MgMn2(PO4)2 (Amm2) by r²SCAN+U → hole effective mass along [010] 3.5 mₑ, hole effective mass along the c axis 8.8 mₑ, m*_h,a 14 mₑ
SrCd4O5 (I4/m) by r2SCAN → hole eff. mass (ab plane) 1.9 mₑ, hole effective mass along the c axis 1.9 mₑ
Hg3Te2IBr (C2/m, No. 12) by r²SCAN+rVV10 → hole effective mass along [010] 0.89 mₑ, m_h at 5° to the (100) plane normal 1.1 mₑ, m_h at 5° to [001] 8.0 mₑ
K3Mg2PaSe6 (C2/m) by r²SCAN+rVV10 → m*_h,a 0.86 mₑ, hole effective mass along [010] 0.92 mₑ, hole effective mass m_h* normal to the (001) plane 14 mₑ
C13H10O5 (P-1, No. 2) by r²SCAN+rVV10 → hole effective mass along a direction 6° from [1−11] 4.2 mₑ, hole effective mass along a direction 7° from [1−1−1] 35 mₑ
C8H10Br3Cu2NO2 (P-1, No. 2) by r²SCAN+rVV10 → m*_h,a 1.6 mₑ
RbCdRhF6 (Imma, No. 74) by r2SCAN → m*_h,a 1.8 mₑ, hole effective mass along [010] 36 mₑ
Mg3MnN3 (Cmcm, No. 63) by r2SCAN → hole effective mass along the c axis 0.27 mₑ, m*_h,a 10 mₑ